| formula | space group | case | lab value | theory | remark | result |
|---|---|---|---|---|---|---|
| hexagonal Al1 Pt1 Zn2 | P6₃/mmc | - | - | OFR2 | - | formation enthalpy -0.5 eV atom⁻¹ |
| rhombohedral Cd2 Se3 Te2 Zn3 | R3m | - | - | TM | doubtful: it includes the strain energy of another functional's geometry | formation enthalpy -0.4 eV atom⁻¹ |
| tetragonal Cl1 H1 Tl2 | P4/mmm | - | - | rVV10 | - | formation enthalpy -0.3 eV atom⁻¹ |
| copper aluminate spinel | - | - | - | HSE06 | doubtful: the run may have ended in a false, metastable or unconverged electronic or spin state | largest on-site spin moment 0.653 Bohr magnetons |
| mu-Mo₆Co₇ | - | - | a = 4.761, c = 25.58 Å (D8_5) | PBEsol | - | lattice parameter along the a axis 4.688 Å; cell length c 25.13 Å; density 10.29 g/cm^3; mean nearest-neighbor separation 2.446 Å; d_min(Co–first shell) 2.340 Å; longest Co–neighbour distance in the first coordination sphere 2.829 Å |
| Hf2Zr2RuRh3 | P1 | - | - | r²SCAN | - | electronic density of states near the Fermi level (within about 0.4 eV) 0.441 states/eV per atom; energy relative to the Amm2 ordering with 40% unlike pairs 29.50 meV per atom |
| Ca4NiCu3 | Pmm2 | - | - | PBEsol | - | formation enthalpy -0.1 eV atom⁻¹ |
| rhombohedral Cl6 K1 Na1 Sr2 | R3 | biaxial ε∥ = -2.4%, (10-10) plane | - | OFR2 | doubtful | directionally averaged hole effective mass (harmonic mean) 1.667 m₀ |
| Al5InN6 | P2/m | - | - | PBEsol | - | directionally averaged hole effective mass (harmonic mean) 0.912 m₀ |
| tetragonal Ag2 Hf1 Mg1 Se4 | I-4 | - | - | AM05 | - | formation enthalpy -0.7 eV atom⁻¹ |
| tetragonal Ba4 O10 Zr3 | I4/mmm | - | - | r²SCAN | - | lattice parameter along the a axis 4.206 Å; cell length c 30.26 Å; density 6.100 g/cm^3; mean nearest-neighbor separation 2.264 Å; d_min(Zr–first shell) 2.091 Å; longest Zr–neighbour distance in the first coordination sphere 2.130 Å |
| monoclinic Al1 Lu2 Nb1 O7 | Cm | biaxial ε∥ = +1.6%, (001) plane | - | MACE-MPA-0 (machine-learned potential) | - | mean atomic volume 15 Å³ per atom |
| Nb6Pd7 | R-3m | - | - | HSE06 | doubtful: it includes the strain energy of another functional's geometry | formation enthalpy -0.2 eV atom⁻¹ |
| GaCuO2 | R-3m | on the lattice of AuCuO2 | unstrained GaCuO2 (delafossite): optical gap 3.6 eV (direct absorption edge) | HSE06 | - | calculated band-gap energy 0.9 eV |
| monoclinic Fe2 Pd1 Pt6 | C2/m | - | - | HSE06 | doubtful: it includes the strain energy of another functional's geometry | formation enthalpy -0.4 eV atom⁻¹ |
| Ni3PdAu4Bi8 | P-3m1 | - | - | PET-OMat-S (machine-learned potential) | - | second-order elastic constant C44 26.14 GPa; polycrystalline Poisson's ratio ν (Hill average) 0.362; longitudinal sound velocity vl (polycrystalline) 2.981 km s⁻¹; shear sound speed (polycrystalline) 1.384 km s⁻¹; Debye temperature derived from elastic moduli 161.9 K |
| monoclinic La4 P2 Sb1 Te1 | P2/m | - | - | HSE06 | - | calculated band-gap energy 0.0 eV |
| C36H22Br3N10 | P-1 | at 0.5 GPa | - | r²SCAN+D3(BJ) | - | largest on-site spin moment 0.012 Bohr magnetons |
| FePt3 | P4/mmm | - | FePt3 (isoferroplatinum, Pm-3m): density 18.41 g/cm³ (calculated from X-ray cell) | PBEsol | not the ground state | density 18.75 g/cm^3; mean nearest-neighbor separation 2.647 Å; lattice parameter along the a axis 2.724 Å; cell length c 7.651 Å; avg. NN distance at the Fe site (12 neighbors) 2.656 Å |
| rhombohedral Al1 In6 P5 Sb2 | R3m | biaxial ε∥ = -1.2%, (0001) plane | - | MACE-MPA-0+D3(BJ) (machine-learned potential) | - | mean atomic volume 27 Å³ per atom |
| tetragonal Ir2 La1 Zn2 | I4/mmm | - | - | r²SCAN | - | mean atomic volume 19 Å³ per atom |
| tetragonal Al1 Cs2 H5 | P4/mmm | - | - | DD-r²SCANH | - | calculated direct gap Eg,dir 5.033 eV |
| cubic indium phosphide (InP) | Pm-3m | - | InP (F-43m): density 4.81 g/cm³ | r²SCAN | - | density 6.024 g/cm^3; mean nearest-neighbor separation 2.966 Å; lattice parameter along the a axis 3.425 Å; avg. NN distance at the P site (8 neighbors) 2.966 Å |
| TiPt2S4Te2 | C2/m | - | - | r²SCAN+D3(BJ) | - | mean atomic volume 22 Å³ per atom |
| tetragonal In1 Pd5 Sb1 | P4/mmm | - | - | BEEF-vdW | - | formation enthalpy -0.5 eV atom⁻¹ |
| rhombohedral Ca2 Ir3 Sn1 | R-3m | - | - | MACE-MPA-0 (machine-learned potential) | - | Voigt–Reuss–Hill shear modulus 46.78 GPa; VRH Young's modulus 125.4 GPa; second-order elastic constant C11 198.4 GPa; second-order elastic constant C12 98.41 GPa; second-order elastic constant C13 94.77 GPa; second-order elastic constant C33 202.8 GPa |
| rhombohedral Cd1 Se7 Zn6 | R3m | - | - | Stillinger-Weber (force field) | - | K0 63 GPa |
| RuCo2PdNi4 | Pmmm | - | - | MACE-MPA-0 (machine-learned potential) | without LO-TO splitting | ω_max(Γ) 225 1/cm |
| AgAuNiSb | P3m1 | - | - | HSE06 | doubtful: the cell is unstable against strain in DFT | second-order elastic constant C11 94.59 GPa; second-order elastic constant C12 84.14 GPa; second-order elastic constant C13 70.16 GPa; second-order elastic constant C33 91.61 GPa; second-order elastic constant C44 -323.5 GPa |
| β-arsenic telluride | - | biaxial ε∥ = +0.75%, (0001) plane | - | HSE06+D3 | - | εzz (z normal to the (0001) plane) -0.952 % |
| trigonal C5 Mo2 Si2 Ti1 | P3m1 | - | - | PBEsol | - | formation enthalpy 0.1 eV atom⁻¹ |
| monoclinic Co6 Cu2 Ir1 Ru6 | Cm | -0.8% uniaxial strain parallel to [001] | - | r²SCAN | not the ground state | mean atomic volume 13 Å³ per atom |